DFT (PBE) gives 4H-SiC (space group P63mc) an energy relative to the R3m structure of -0.06 meV/atom.